First-principles data

Mn on the Si site at the (011) twin boundary in MnP-type NiSi, site of lowest segregation energy, one solute atom per 0.66 nm²
functional: DFT-r2SCAN
shortest Mn-Ni distance from the solute: 2.43 Å
shortest Mn-Si distance from the solute: 2.65 Å
Bader charge of the Mn solute: 0.80 e
Hirshfeld magnetic moment of the Mn solute: 3.96 μB
Voronoi volume of the Mn solute: 13.8 Å³